Relaxed structures from a DFT study of these cases:
- the reaction Ti* + CH3COOH(g) → Ti(CH3COO)* + H* (on O) at a top Ti atom (originally bonded to 5 O) on bare anatase TiO2(101)
- a top Ti atom (originally bonded to 5 O) carrying 1 CH3COO (the surface has 1 H on its O atoms) on bare anatase TiO2(101)

They can include metastable forms and reference structures, such as a clean host or a free molecule. Learned potentials proposed many of the starting structures, and made any amorphous part.

A slab (C2H4O130Ti64), relaxed in r2SCAN+rVV10 with the first 48 atoms held:
200
Lattice="12.7285 0 0 -3.7716 12.1569 0 0 0 32.5" pbc="T T F"
O 11.499 0.903 6
O 6.255 2.423 6
O 1.01 3.942 6
O 8.494 5.462 6
O 3.249 6.982 6
O -1.995 8.501 6
O 5.488 10.021 6
O 0.244 11.54 6
O 8.688 0.63 6.66
O 3.443 2.15 6.66
O 10.927 3.67 6.66
O 5.682 5.189 6.66
O 0.438 6.709 6.66
O 7.922 8.229 6.66
O 2.677 9.748 6.66
O -2.568 11.268 6.66
Ti 2.732 0.33 6.878
Ti 10.216 1.849 6.878
Ti 4.971 3.369 6.878
Ti -0.273 4.889 6.878
Ti 7.211 6.408 6.878
Ti 1.966 7.928 6.878
Ti 9.45 9.448 6.878
Ti 4.205 10.967 6.878
Ti 12.449 0.203 7.408
O 1.151 1.494 7.402
Ti 7.205 1.722 7.408
O 8.635 3.014 7.402
Ti 1.96 3.242 7.408
O 3.39 4.533 7.402
Ti 9.444 4.762 7.408
O -1.854 6.053 7.402
Ti 4.199 6.281 7.408
O 5.63 7.573 7.402
Ti -1.045 7.801 7.408
O 0.385 9.092 7.402
Ti 6.439 9.32 7.408
O 7.869 10.612 7.402
Ti 1.194 10.84 7.408
O 2.624 12.132 7.402
O 10.98 1.286 8.378
O 5.735 2.806 8.378
O 0.491 4.326 8.378
O 7.974 5.845 8.378
O 2.73 7.365 8.378
O -2.515 8.884 8.378
O 4.969 10.404 8.378
O -0.276 11.924 8.378
O 7.548 1.465 9.448
O 2.3 2.988 9.45
O 9.793 4.511 9.446
O 4.539 6.033 9.443
O -0.696 7.546 9.463
O 6.782 9.072 9.45
O 1.541 10.582 9.463
O -3.708 12.109 9.45
Ti 11.385 0.986 10.322
Ti 6.134 2.499 10.32
Ti 0.896 4.029 10.322
Ti 8.387 5.557 10.32
Ti 3.119 7.077 10.303
Ti -2.092 8.579 10.32
Ti 5.371 10.104 10.323
Ti 0.142 11.61 10.319
O 4.698 1.22 10.382
O -0.547 2.747 10.378
O 6.94 4.264 10.373
O 1.693 5.786 10.385
O 9.182 7.306 10.383
O 3.929 8.822 10.384
O -1.31 10.341 10.384
O 6.168 11.863 10.379
O 2.373 0.592 10.93
O 9.855 2.115 10.93
O 4.612 3.63 10.914
O -0.629 5.152 10.945
O 6.856 6.675 10.92
O 1.609 8.189 10.944
O 9.092 9.714 10.927
O 3.847 11.228 10.945
Ti 8.43 0.823 10.986
Ti 3.179 2.331 10.987
Ti 10.669 3.859 10.984
Ti 5.44 5.368 10.961
Ti 0.182 6.894 11.034
Ti 7.669 8.429 10.989
Ti 2.425 9.937 11.035
Ti -2.825 11.458 10.99
O 12.235 0.36 11.846
O 6.992 1.874 11.842
O 1.751 3.4 11.845
O 9.241 4.922 11.84
O 3.981 6.441 11.837
O 6.223 9.472 11.846
O -1.254 7.958 11.855
O 0.984 10.994 11.854
O 5.758 5.129 12.914
O 8.771 0.57 12.956
O 3.523 2.101 12.955
O 11.01 3.606 12.955
O 0.528 6.655 12.997
O 7.999 8.181 12.957
O 2.753 9.676 12.996
O -2.495 11.211 12.956
Ti 4.279 6.219 13.729
Ti 12.576 0.108 13.814
Ti 7.326 1.609 13.81
Ti 2.083 3.155 13.81
O 8.157 3.368 13.846
Ti 9.593 4.685 13.805
Ti -0.891 7.7 13.819
Ti 6.556 9.224 13.813
Ti 1.339 10.724 13.816
O 5.902 0.332 13.871
O 0.655 1.859 13.871
O 2.89 4.906 13.888
O 10.391 6.421 13.874
O 5.123 7.936 13.886
O -0.109 9.457 13.879
O 7.372 10.973 13.874
O 11.062 1.224 14.438
O 5.827 2.739 14.417
O 0.57 4.262 14.424
Ti 6.656 4.478 14.394
O 8.065 5.789 14.379
O -2.436 8.828 14.423
O 5.05 10.344 14.423
O -0.2 11.867 14.411
Ti 4.367 1.45 14.475
Ti -0.87 2.98 14.48
O 2.82 7.295 14.491
Ti 8.863 7.556 14.479
Ti -1.632 10.581 14.478
Ti 5.85 12.096 14.48
Ti 1.375 6.006 14.601
Ti 3.625 9.057 14.605
O 8.203 0.975 15.35
O 2.962 2.506 15.349
O 10.456 4.034 15.35
O 5.221 5.524 15.272
O -0.061 7.078 15.38
O 7.428 8.566 15.354
O 2.176 10.115 15.378
O -3.05 11.625 15.35
O 4.755 1.165 16.421
O -0.471 2.706 16.438
O 7.045 4.263 16.377
O 9.238 7.243 16.425
O -1.243 10.298 16.423
O 6.231 11.796 16.432
O 1.672 5.677 16.502
O 4.024 8.864 16.502
Ti 5.409 5.387 17.128
O 9.322 2.51 17.344
Ti 8.524 0.717 17.393
O 1.86 0.972 17.402
Ti 3.288 2.282 17.385
Ti 10.803 3.795 17.395
O 4.114 4 17.395
O -1.162 5.522 17.433
Ti 0.306 6.813 17.403
O 6.368 6.994 17.447
Ti 7.748 8.326 17.399
O 1.099 8.567 17.417
Ti 2.541 9.845 17.4
O 8.57 10.086 17.389
Ti -2.723 11.373 17.389
O 3.333 11.623 17.417
O 3.941 6.47 17.587
Ti 7.829 3.637 17.821
Ti 5.515 0.61 17.919
Ti 0.29 2.126 17.935
Ti 10.006 6.714 17.929
Ti -0.483 9.736 17.922
Ti 7 11.239 17.929
O 12.297 0.309 18.15
O 7.059 1.855 18.133
Ti 2.539 5.185 18.125
O -1.211 7.922 18.135
Ti 4.747 8.181 18.136
O 1.031 10.968 18.144
O 1.816 3.346 18.181
O 9.261 4.869 18.16
O 6.29 9.416 18.17
O 9.489 0.055 18.802
O 4.273 1.612 18.804
O 11.711 3.066 18.807
O 6.353 4.489 18.824
O 8.721 7.65 18.808
O -1.778 10.676 18.799
O 1.195 6.163 18.86
O 3.426 9.2 18.857
H 5.719 3.865 19.207
O 3.567 5.337 19.894
O 4.845 7.192 19.909
C 4.393 6.135 20.436
H 5.869 5.276 21.661
C 4.907 5.779 21.796
H 4.223 5.105 22.305
H 5.086 6.68 22.377

A slab (C2H4O130Ti64), relaxed in r2SCAN+rVV10 with the first 48 atoms held:
200
Lattice="12.7285 0 0 -3.7716 12.1569 0 0 0 32.5" pbc="T T F"
O 11.499 0.903 6
O 6.255 2.423 6
O 1.01 3.942 6
O 8.494 5.462 6
O 3.249 6.982 6
O -1.995 8.501 6
O 5.488 10.021 6
O 0.244 11.54 6
O 8.688 0.63 6.66
O 3.443 2.15 6.66
O 10.927 3.67 6.66
O 5.682 5.189 6.66
O 0.438 6.709 6.66
O 7.922 8.229 6.66
O 2.677 9.748 6.66
O -2.568 11.268 6.66
Ti 2.732 0.33 6.878
Ti 10.216 1.849 6.878
Ti 4.971 3.369 6.878
Ti -0.273 4.889 6.878
Ti 7.211 6.408 6.878
Ti 1.966 7.928 6.878
Ti 9.45 9.448 6.878
Ti 4.205 10.967 6.878
Ti 12.449 0.203 7.408
O 1.151 1.494 7.402
Ti 7.205 1.722 7.408
O 8.635 3.014 7.402
Ti 1.96 3.242 7.408
O 3.39 4.533 7.402
Ti 9.444 4.762 7.408
O -1.854 6.053 7.402
Ti 4.199 6.281 7.408
O 5.63 7.573 7.402
Ti -1.045 7.801 7.408
O 0.385 9.092 7.402
Ti 6.439 9.32 7.408
O 7.869 10.612 7.402
Ti 1.194 10.84 7.408
O 2.624 12.132 7.402
O 10.98 1.286 8.378
O 5.735 2.806 8.378
O 0.491 4.326 8.378
O 7.974 5.845 8.378
O 2.73 7.365 8.378
O -2.515 8.884 8.378
O 4.969 10.404 8.378
O -0.276 11.924 8.378
O 7.549 1.465 9.448
O 2.299 2.988 9.449
O 9.792 4.511 9.448
O 4.537 6.034 9.443
O 6.782 9.072 9.449
O -3.709 12.108 9.449
O -0.695 7.546 9.462
O 1.541 10.582 9.462
Ti 11.382 0.987 10.322
Ti 6.136 2.501 10.32
Ti 0.895 4.026 10.321
Ti 8.384 5.552 10.32
Ti 3.129 7.075 10.315
Ti -2.103 8.584 10.311
Ti 5.37 10.107 10.322
Ti 0.142 11.612 10.319
O 4.697 1.221 10.381
O -0.549 2.748 10.377
O 6.941 4.263 10.374
O 1.69 5.787 10.38
O 9.182 7.307 10.38
O 3.929 8.824 10.384
O -1.31 10.339 10.384
O 6.167 11.865 10.377
O 2.372 0.592 10.926
O 9.855 2.115 10.934
O 4.611 3.63 10.913
O -0.629 5.153 10.946
O 6.854 6.676 10.913
O 1.609 8.19 10.949
O 9.093 9.712 10.925
O 3.846 11.228 10.946
Ti 8.428 0.824 10.99
Ti 3.181 2.333 10.988
Ti 10.669 3.861 10.99
Ti 5.433 5.372 10.967
Ti 0.19 6.891 11.019
Ti 7.665 8.425 10.987
Ti 2.424 9.938 11.032
Ti -2.825 11.461 10.989
O 12.234 0.361 11.843
O 6.991 1.87 11.841
O 1.752 3.405 11.845
O 9.241 4.926 11.841
O 3.979 6.439 11.842
O 6.224 9.475 11.843
O -1.253 7.954 11.852
O 0.984 10.995 11.853
O 5.76 5.133 12.907
O 8.769 0.57 12.96
O 3.516 2.098 12.952
O 11.01 3.611 12.958
O 0.529 6.654 13.005
O 7.994 8.175 12.952
O 2.753 9.676 12.998
O -2.495 11.215 12.954
Ti 12.57 0.11 13.812
Ti 7.331 1.615 13.812
Ti 2.078 3.146 13.811
O 8.159 3.365 13.84
Ti 9.583 4.676 13.81
Ti 4.311 6.213 13.77
Ti -0.919 7.717 13.773
Ti 6.558 9.233 13.809
Ti 1.338 10.728 13.819
O 5.903 0.328 13.875
O 0.652 1.862 13.867
O 2.882 4.912 13.896
O 10.393 6.421 13.879
O 5.123 7.941 13.885
O -0.116 9.459 13.87
O 7.368 10.979 13.867
O 11.06 1.226 14.436
O 5.819 2.74 14.388
O 0.569 4.264 14.434
Ti 6.639 4.483 14.401
O 8.063 5.787 14.383
O -2.439 8.83 14.412
O 5.05 10.347 14.426
O -0.2 11.868 14.415
Ti 4.371 1.454 14.474
Ti -0.874 2.982 14.49
O 2.826 7.292 14.514
Ti 8.854 7.552 14.477
Ti -1.634 10.588 14.477
Ti 5.844 12.1 14.492
Ti 1.392 5.996 14.576
Ti 3.622 9.057 14.598
O 2.961 2.504 15.343
O 5.236 5.517 15.269
O 7.442 8.589 15.343
O -3.056 11.625 15.347
O 8.202 0.984 15.356
O 10.443 4.027 15.352
O -0.065 7.105 15.38
O 2.165 10.105 15.38
O 4.772 1.186 16.417
O -0.476 2.702 16.436
O 7.026 4.219 16.36
O 9.23 7.246 16.424
O -1.247 10.299 16.422
O 6.233 11.808 16.44
O 1.629 5.691 16.535
O 4.029 8.883 16.5
Ti 5.549 5.351 17.214
Ti 0.218 6.87 17.262
Ti 8.539 0.756 17.405
O 1.856 0.969 17.376
Ti 3.27 2.252 17.389
O 9.344 2.496 17.39
Ti 10.766 3.782 17.401
O 4.088 4.022 17.381
O -1.173 5.542 17.398
O 6.356 7.055 17.375
Ti 7.755 8.35 17.394
O 1.085 8.566 17.429
Ti 2.548 9.866 17.405
O 8.568 10.099 17.382
Ti -2.735 11.38 17.388
O 3.332 11.623 17.426
O 3.967 6.464 17.577
Ti 5.522 0.624 17.92
Ti 0.289 2.149 17.936
Ti 7.733 3.676 17.901
Ti 9.98 6.693 17.929
Ti -0.485 9.758 17.925
Ti 6.994 11.255 17.943
Ti 2.674 5.161 18.028
O 7.05 1.852 18.145
O -1.214 7.922 18.138
Ti 4.756 8.187 18.107
O 1.028 10.97 18.144
O 12.302 0.317 18.16
O 1.822 3.342 18.162
O 9.278 4.872 18.159
O 6.292 9.431 18.185
O 6.437 4.632 18.714
O 9.488 0.06 18.816
O 4.23 1.569 18.796
O 11.724 3.092 18.81
O 8.707 7.656 18.806
O -1.784 10.685 18.801
O 1.153 6.158 18.887
O 3.411 9.172 18.856
H 1.278 6.612 19.724
O 3.47 5.401 19.879
O 4.884 7.156 19.881
C 4.414 6.098 20.383
H 5.86 4.963 21.363
C 5.021 5.6 21.654
H 4.31 4.999 22.215
H 5.407 6.427 22.245

A slab (C2H4O130Ti64), relaxed in r2SCAN+rVV10 with the first 48 atoms held:
200
Lattice="12.7285 0 0 -3.7716 12.1569 0 0 0 32.5" pbc="T T F"
O 11.499 0.903 6
O 6.255 2.423 6
O 1.01 3.942 6
O 8.494 5.462 6
O 3.249 6.982 6
O -1.995 8.501 6
O 5.488 10.021 6
O 0.244 11.54 6
O 8.688 0.63 6.66
O 3.443 2.15 6.66
O 10.927 3.67 6.66
O 5.682 5.189 6.66
O 0.438 6.709 6.66
O 7.922 8.229 6.66
O 2.677 9.748 6.66
O -2.568 11.268 6.66
Ti 2.732 0.33 6.878
Ti 10.216 1.849 6.878
Ti 4.971 3.369 6.878
Ti -0.273 4.889 6.878
Ti 7.211 6.408 6.878
Ti 1.966 7.928 6.878
Ti 9.45 9.448 6.878
Ti 4.205 10.967 6.878
Ti 12.449 0.203 7.408
O 1.151 1.494 7.402
Ti 7.205 1.722 7.408
O 8.635 3.014 7.402
Ti 1.96 3.242 7.408
O 3.39 4.533 7.402
Ti 9.444 4.762 7.408
O -1.854 6.053 7.402
Ti 4.199 6.281 7.408
O 5.63 7.573 7.402
Ti -1.045 7.801 7.408
O 0.385 9.092 7.402
Ti 6.439 9.32 7.408
O 7.869 10.612 7.402
Ti 1.194 10.84 7.408
O 2.624 12.132 7.402
O 10.98 1.286 8.378
O 5.735 2.806 8.378
O 0.491 4.326 8.378
O 7.974 5.845 8.378
O 2.73 7.365 8.378
O -2.515 8.884 8.378
O 4.969 10.404 8.378
O -0.276 11.924 8.378
O 9.788 4.506 9.446
O -0.698 7.55 9.449
O 6.776 9.072 9.444
O -3.707 12.112 9.45
O 7.55 1.464 9.462
O 2.303 2.991 9.451
O 4.54 6.028 9.451
O 1.543 10.585 9.463
Ti 11.383 0.985 10.322
Ti 6.153 2.489 10.318
Ti 0.896 4.026 10.323
Ti 8.378 5.545 10.32
Ti 3.127 7.075 10.311
Ti -2.104 8.595 10.32
Ti 5.366 10.111 10.315
Ti 0.148 11.616 10.319
O 4.702 1.223 10.385
O -0.548 2.745 10.378
O 6.937 4.261 10.379
O 1.693 5.787 10.379
O 9.18 7.303 10.375
O 3.931 8.823 10.385
O -1.308 10.346 10.381
O 6.17 11.861 10.385
O 2.375 0.596 10.93
O 9.857 2.111 10.94
O 4.612 3.632 10.928
O -0.633 5.153 10.933
O 6.852 6.668 10.919
O 1.61 8.191 10.943
O 9.094 9.715 10.914
O 3.848 11.229 10.945
Ti 8.437 0.817 11.034
Ti 3.185 2.339 10.989
Ti 10.668 3.858 10.983
Ti 5.427 5.365 10.979
Ti 0.176 6.898 10.99
Ti 7.673 8.414 10.97
Ti 2.424 9.935 11.038
Ti -2.819 11.466 10.989
O 12.235 0.357 11.846
O 1.748 3.399 11.846
O 9.233 4.91 11.839
O 3.988 6.442 11.845
O -1.249 7.964 11.842
O 6.22 9.477 11.843
O 6.996 1.88 11.854
O 0.984 10.995 11.854
O 8.005 8.177 12.913
O 8.767 0.56 12.992
O 3.521 2.099 12.959
O 11.008 3.604 12.954
O 5.753 5.135 12.957
O 0.519 6.651 12.96
O 2.765 9.694 12.997
O -2.495 11.211 12.953
Ti 12.57 0.108 13.81
Ti 7.35 1.596 13.815
Ti 2.085 3.149 13.814
Ti 9.58 4.669 13.804
Ti 4.294 6.216 13.76
O 10.399 6.408 13.84
Ti -0.906 7.723 13.81
Ti 6.543 9.243 13.771
Ti 1.349 10.733 13.817
O 5.898 0.342 13.871
O 0.656 1.859 13.872
O 8.14 3.373 13.875
O 2.891 4.903 13.867
O 5.129 7.938 13.891
O -0.097 9.458 13.878
O 7.368 10.973 13.894
O 11.062 1.226 14.429
O 5.818 2.748 14.438
O 0.571 4.263 14.429
Ti 6.63 4.475 14.45
O 8.061 5.781 14.38
O 2.806 7.303 14.426
Ti 8.876 7.529 14.413
O -2.424 8.826 14.395
O -0.199 11.87 14.413
Ti 4.376 1.46 14.478
Ti -0.871 2.978 14.48
Ti 1.361 6.018 14.487
O 5.062 10.332 14.487
Ti -1.625 10.596 14.478
Ti 3.622 9.052 14.614
Ti 5.868 12.09 14.601
O 10.453 4.033 15.348
O 7.463 8.544 15.282
O -3.043 11.629 15.346
O 8.181 0.985 15.371
O 2.965 2.515 15.355
O 5.178 5.542 15.353
O -0.045 7.066 15.358
O 2.183 10.125 15.38
O 4.754 1.161 16.426
O -0.483 2.691 16.436
O 7.028 4.276 16.424
O 1.753 5.724 16.433
O 9.26 7.244 16.368
O -1.246 10.291 16.421
O 3.924 8.731 16.502
O 6.251 11.891 16.497
Ti 5.452 5.394 17.237
Ti 7.756 8.372 17.23
Ti 8.552 0.703 17.399
O 1.861 0.975 17.4
Ti 3.289 2.259 17.391
O 9.326 2.519 17.36
Ti 10.809 3.807 17.393
O 4.101 4.01 17.424
O -1.149 5.527 17.402
Ti 0.28 6.834 17.398
O 6.369 6.999 17.427
O 1.085 8.565 17.421
Ti 2.54 9.832 17.405
O 8.59 10.084 17.378
Ti -2.739 11.371 17.39
O 3.337 11.608 17.423
O 6.206 9.481 17.609
Ti 7.842 3.614 17.844
Ti 5.529 0.605 17.919
Ti 0.276 2.112 17.935
Ti 2.5 5.165 17.935
Ti 9.97 6.728 17.909
Ti -0.488 9.748 17.926
O 7.048 1.863 18.139
O 4.049 6.393 18.125
O -1.208 7.912 18.139
Ti 4.816 8.254 18.141
O 1.029 10.964 18.146
Ti 6.993 11.194 18.127
O 12.303 0.304 18.173
O 1.806 3.346 18.161
O 9.271 4.879 18.158
O 8.689 7.678 18.729
O 9.446 0.085 18.849
O 4.27 1.595 18.807
O 11.72 3.083 18.806
O 1.229 6.123 18.811
O -1.782 10.678 18.802
O 6.404 4.508 18.878
O 3.437 9.197 18.86
H 5.8 3.92 19.348
O 5.791 8.404 19.916
O 7.123 10.219 19.9
C 6.691 9.144 20.417
H 8.194 8.107 21.427
C 7.317 8.7 21.699
H 6.634 8.072 22.264
H 7.65 9.557 22.279

A slab (C2H4O130Ti64), relaxed in r2SCAN+rVV10 with the first 48 atoms held:
200
Lattice="12.7285 0 0 -3.7716 12.1569 0 0 0 32.5" pbc="T T F"
O 11.499 0.903 6
O 6.255 2.423 6
O 1.01 3.942 6
O 8.494 5.462 6
O 3.249 6.982 6
O -1.995 8.501 6
O 5.488 10.021 6
O 0.244 11.54 6
O 8.688 0.63 6.66
O 3.443 2.15 6.66
O 10.927 3.67 6.66
O 5.682 5.189 6.66
O 0.438 6.709 6.66
O 7.922 8.229 6.66
O 2.677 9.748 6.66
O -2.568 11.268 6.66
Ti 2.732 0.33 6.878
Ti 10.216 1.849 6.878
Ti 4.971 3.369 6.878
Ti -0.273 4.889 6.878
Ti 7.211 6.408 6.878
Ti 1.966 7.928 6.878
Ti 9.45 9.448 6.878
Ti 4.205 10.967 6.878
Ti 12.449 0.203 7.408
O 1.151 1.494 7.402
Ti 7.205 1.722 7.408
O 8.635 3.014 7.402
Ti 1.96 3.242 7.408
O 3.39 4.533 7.402
Ti 9.444 4.762 7.408
O -1.854 6.053 7.402
Ti 4.199 6.281 7.408
O 5.63 7.573 7.402
Ti -1.045 7.801 7.408
O 0.385 9.092 7.402
Ti 6.439 9.32 7.408
O 7.869 10.612 7.402
Ti 1.194 10.84 7.408
O 2.624 12.132 7.402
O 10.98 1.286 8.378
O 5.735 2.806 8.378
O 0.491 4.326 8.378
O 7.974 5.845 8.378
O 2.73 7.365 8.378
O -2.515 8.884 8.378
O 4.969 10.404 8.378
O -0.276 11.924 8.378
O 2.302 2.99 9.447
O 9.788 4.509 9.45
O 4.54 6.028 9.45
O -0.698 7.549 9.449
O 6.779 9.069 9.447
O -3.708 12.108 9.444
O 7.55 1.469 9.453
O 1.544 10.584 9.463
Ti 11.386 0.99 10.321
Ti 6.131 2.509 10.317
Ti 0.897 4.029 10.321
Ti 8.376 5.545 10.323
Ti 3.133 7.071 10.322
Ti -2.107 8.586 10.322
Ti 5.367 10.106 10.319
Ti 0.153 11.606 10.317
O 4.701 1.221 10.382
O -0.549 2.748 10.377
O 6.936 4.262 10.379
O 1.693 5.786 10.379
O 9.177 7.302 10.379
O 3.934 8.824 10.385
O -1.306 10.339 10.38
O 6.169 11.866 10.379
O 2.373 0.593 10.922
O 9.858 2.113 10.94
O 4.612 3.63 10.924
O -0.632 5.155 10.932
O 6.85 6.671 10.923
O 1.611 8.191 10.942
O 9.093 9.711 10.918
O 3.85 11.23 10.942
Ti 8.434 0.822 10.987
Ti 3.179 2.329 10.984
Ti 10.669 3.864 10.989
Ti 5.422 5.38 10.987
Ti 0.18 6.901 10.991
Ti 7.668 8.419 10.98
Ti 2.43 9.932 11.048
Ti -2.818 11.46 10.977
O 12.244 0.359 11.837
O 6.992 1.877 11.849
O 1.751 3.397 11.842
O 9.228 4.91 11.844
O 3.991 6.444 11.847
O -1.254 7.953 11.844
O 6.225 9.478 11.844
O 0.986 10.993 11.855
O 3.522 2.091 12.949
O 5.757 5.129 12.95
O 8 8.17 12.936
O -2.489 11.203 12.942
O 8.762 0.569 12.97
O 11.012 3.621 12.958
O 0.526 6.651 12.96
O 2.771 9.687 12.997
Ti 12.592 0.117 13.8
Ti 7.307 1.632 13.785
Ti 2.092 3.154 13.807
Ti 9.568 4.66 13.813
Ti 4.322 6.195 13.808
Ti -0.911 7.703 13.813
Ti 6.553 9.221 13.794
Ti 1.361 10.711 13.815
O 5.906 0.33 13.873
O 0.664 1.86 13.864
O 8.143 3.363 13.874
O 2.896 4.902 13.863
O 10.388 6.404 13.863
O 5.139 7.938 13.895
O -0.098 9.446 13.875
O 7.372 10.981 13.867
O 11.068 1.233 14.393
O 5.815 2.737 14.416
O 0.578 4.262 14.427
O 8.054 5.779 14.396
O -2.427 8.818 14.404
O -0.198 11.859 14.404
Ti 4.364 1.44 14.47
Ti -0.866 2.985 14.481
Ti 6.612 4.498 14.471
Ti 1.374 6.022 14.489
O 2.82 7.3 14.455
Ti 8.868 7.535 14.45
O 5.07 10.341 14.476
Ti -1.621 10.582 14.463
Ti 5.875 12.092 14.468
Ti 3.642 9.041 14.648
O 2.969 2.501 15.342
O 5.202 5.528 15.342
O 7.459 8.574 15.32
O -3.032 11.628 15.333
O 8.187 0.972 15.376
O 10.438 4.002 15.356
O -0.046 7.051 15.354
O 2.186 10.112 15.38
O 4.761 1.144 16.416
O -0.471 2.678 16.428
O 7.026 4.217 16.414
O 1.757 5.713 16.434
O 9.247 7.229 16.393
O -1.235 10.28 16.414
O 6.302 11.922 16.427
O 3.987 8.774 16.516
Ti 8.459 0.758 17.286
Ti 7.728 8.312 17.32
O 8.603 10.097 17.339
O 1.881 0.964 17.376
Ti 3.313 2.264 17.379
O 9.357 2.455 17.447
Ti 10.782 3.765 17.4
O 4.105 3.997 17.372
Ti 5.529 5.306 17.374
O -1.148 5.51 17.393
Ti 0.28 6.791 17.398
O 6.329 7.037 17.373
O 1.088 8.539 17.4
Ti 2.549 9.795 17.404
Ti -2.669 11.383 17.379
O 3.355 11.589 17.435
Ti 7.101 11.209 17.831
Ti 5.501 0.57 17.92
Ti 0.298 2.125 17.928
Ti 7.768 3.662 17.922
Ti 2.521 5.158 17.936
Ti 9.987 6.697 17.912
O 6.296 9.48 17.943
Ti -0.472 9.709 17.913
O 7.051 1.817 18.096
O 9.296 4.862 18.143
O -1.203 7.893 18.142
O 1.031 10.936 18.137
O 12.332 0.302 18.161
O 1.828 3.332 18.157
O 4.043 6.359 18.159
Ti 4.79 8.168 18.245
O 4.257 1.559 18.796
O 11.744 3.073 18.805
O 6.475 4.585 18.789
O 1.228 6.094 18.81
O 8.695 7.649 18.758
O -1.756 10.668 18.792
O 3.386 9.168 18.87
O 5.695 12.094 18.856
H 5.371 11.47 19.551
O 5.507 8.045 20.012
O 5.791 10.161 20.694
C 5.882 8.95 20.88
H 7.332 7.77 21.878
C 6.463 8.377 22.138
H 5.736 7.711 22.604
H 6.746 9.169 22.824
